With DFT (LDA), we obtain for K2IrBr5 (P4/mmm) an energy of formation of -1.32 eV per atom.
Calculations on FePd3Ag (Cmcm) with PET-OMat-S (machine-learned potential) yield an energy of formation of -0.03 eV per atom.